Simulation summary

Q: What does rev-vdW-DF2 give for an ordered monolayer of the silanetriol C8H20O3Si (O-H* + R-Si(OH)3 → O-Si(OH)2R* + H2O, R = octyl) on (101) face of α-cristobalite (SiO2) bearing 4.9 single silanol groups per square nanometre (4.9 molecules/nm², 2 per cell) (remark: this kind of calculation missed its lab check; such changes were mostly too negative; the silanes aren't cross-linked)?
A: The ΔWF upon coating (vacuum-level offset, band bending not included) is -0.20 eV.

Q: What does r2SCAN+rVV10 on rev-vdW-DF2 geometries give for an ordered monolayer of the phosphonic acid C8H19O3P (R-PO(OH)2 → RPO3H* + H*, R = octyl, H* on a surface anion) on bare α-Al2O3(0001) (3.41 molecules per nm², 2 per cell) (remark: this kind of calculation missed its lab check; such changes were mostly too negative; protons moved, so the layer isn't quite the equation's product; includes a rearrangement of the surface)?
A: The ΔWF upon coating (vacuum-level offset, band bending not included) is 0.41 eV.

Q: What does BEEF-vdW on rev-vdW-DF2 geometries give for an ordered monolayer of the carboxylic acid C13H26O2 (R-COOH → RCOO* + ½ H2, R = dodecyl) on bare Cu(100) surface (3.94 molecules/nm², 1 per cell) (remark: this kind of calculation missed its lab check; such changes were mostly too negative)?
A: The change in work function after coating (Δφ) is -0.73 eV.

Q: What does rev-vdW-DF2 give for an ordered monolayer of the thiol C12H26S (R-SH → RS* + ½ H2, R = dodecyl) on bare Ta(110) surface (4.35 molecules/nm², 1 per cell) (remark: this kind of calculation missed its lab check; such changes were mostly too negative)?
A: The change in work function after coating (Δφ) is -2.42 eV.

Task: estimate the rev-vdW-DF2 result for an ordered monolayer of the phosphonic acid C4H11O3P (R-PO(OH)2 → RPO3H* + H*, R = butyl, H* on a surface anion) on bare monoclinic HfO2(-111) (4.58 molecules per nm², 2 per cell) (remark: this kind of calculation missed its lab check; such changes were mostly too negative; a proton has passed between the heads, so the equation gives their average form).
Answer: ΔWF upon coating (vacuum-level offset, band bending not included) -1.43 eV

Q: What does optB88-vdW on rev-vdW-DF2 geometries give for an ordered monolayer of the thiol C6H5F9S (R-SH → RS* + ½ H2, R = 1H,1H,2H,2H-perfluorohexyl) on bare Mo(110) surface (2.38 molecules/nm², 1 per cell) (remark: this kind of calculation missed its lab check; such changes were mostly too negative; noisy by about 0.05 eV)?
A: The change in work function after coating (Δφ) is -0.76 eV.

Q: What does r2SCAN+rVV10 on rev-vdW-DF2 geometries give for an ordered monolayer of the alkyne C6H10 (Ge-H* + R-C≡CH → Ge-CH=CHR*, R = butyl) on H:Ge(100)-(2×1) with one Ge–H bond per dimer atom (3.13 molecules/nm², 1 per cell) (remark: this kind of calculation missed its lab check; such changes were mostly too negative)?
A: The ΔWF upon coating (vacuum-level offset, band bending not included) is -0.81 eV.

Task: estimate the rev-vdW-DF2 result for an ordered monolayer of the carboxylic acid C9H18O2 (R-COOH → RCOO* + H*, R = octyl, H* on a surface anion) on anatase-type TiO2 with a clean exposed (101) plane (3.45 molecules/nm², 2 per cell) (remark: this kind of calculation missed its lab check; such changes were mostly too negative; protons moved, so the layer isn't quite the equation's product).
Answer: ΔWF upon coating (vacuum-level offset, band bending not included) -1.49 eV

Task: estimate the rev-vdW-DF2 result for an ordered monolayer of the phosphonic acid C12H27O3P (R-PO(OH)2 → RPO3* + H2, R = dodecyl) on bare TiN(100) (3.2 molecules per nm², 2 per cell) (remark: this kind of calculation missed its lab check; such changes were mostly too negative).
Answer: change in work function after coating (Δφ) 0.71 eV

Q: What does rev-vdW-DF2 give for an ordered monolayer of the phosphonic acid C8H19O3P (R-PO(OH)2 → RPO3H* + ½ H2, R = octyl) on bare Ru(0001) surface (3.97 molecules/nm², 1 per cell) (remark: this kind of calculation missed its lab check; such changes were mostly too negative)?
A: The change in work function after coating (Δφ) is -2.53 eV.

Task: estimate the r2SCAN+rVV10 on rev-vdW-DF2 geometries result for an ordered monolayer of the sulfonic acid C4H10O3S (R-SO3H → RSO3* + ½ H2, R = butyl) on bare W(110) (4.04 molecules per nm², 2 per cell) (remark: this kind of calculation missed its lab check; such changes were mostly too negative).
Answer: change in work function after coating (Δφ) -3.47 eV

Q: What does r2SCAN+rVV10 on rev-vdW-DF2 geometries give for an ordered monolayer of the phosphonic acid C12H27O3P (R-PO(OH)2 → RPO3H* + ½ H2, R = dodecyl) on bare Co(0001) surface (3.17 molecules/nm², 1 per cell) (remark: this kind of calculation missed its lab check; such changes were mostly too negative)?
A: The change in work function after coating (Δφ) is -1.15 eV.

Task: estimate the r2SCAN+rVV10 on rev-vdW-DF2 geometries result for an ordered monolayer of the phosphonic acid C4H11O3P (R-PO(OH)2 → RPO3H* + ½ H2, R = butyl) on bare Au(111) surface (3.92 molecules/nm², 2 per cell) (remark: this kind of calculation missed its lab check; such changes were mostly too negative; without the herringbone reconstruction).
Answer: change in work function after coating (Δφ) -0.92 eV

Task: estimate the optB88-vdW on rev-vdW-DF2 geometries result for an ordered monolayer of the amine C10H6F17N (R-NH2 → RNH2*, R = 1H,1H,2H,2H-perfluorodecyl) on pristine Cu2O(111) (2.15 molecules/nm², 2 per cell) (remark: this kind of calculation missed its lab check; such changes were mostly too negative; a non-stoichiometric surface may be more stable; includes a rearrangement of the surface).
Answer: ΔWF upon coating (vacuum-level offset, band bending not included) -1.24 eV

Q: What does optB88-vdW on rev-vdW-DF2 geometries give for an ordered monolayer of the silanetriol C18H40O3Si (O-H* + R-Si(OH)3 → O-Si(OH)2R* + H2O, R = octadecyl) on 4H-SiC(0001), with one OH on each top Si atom (4.88 molecules/nm², 2 per cell) (remark: this kind of calculation missed its lab check; on the hexagonally stacked one of this polytype's two terraces; such changes were mostly too negative; the silanes aren't cross-linked)?
A: The ΔWF upon coating (vacuum-level offset, band bending not included) is 0.86 eV.

Q: What does rev-vdW-DF2 give for an ordered monolayer of the phosphonic acid C7H9O3P (R-PO(OH)2 → RPO3H* + H*, R = benzyl, H* on a surface anion) on bare wurtzite ZnO(10-10) (2.98 molecules/nm², 1 per cell) (remark: this kind of calculation missed its lab check; such changes were mostly too negative)?
A: The ΔWF upon coating (vacuum-level offset, band bending not included) is -0.33 eV.

Q: What does optB88-vdW on rev-vdW-DF2 geometries give for an ordered monolayer of the alkyne C8H6 (Si-H* + R-C≡CH → Si-CH=CHR*, R = phenyl) on H/Si(111) (1 ML, on-top sites) (3.13 molecules/nm², 2 per cell) (remark: this kind of calculation missed its lab check; such changes were mostly too negative)?
A: The ΔWF upon coating (vacuum-level offset, band bending not included) is -0.81 eV.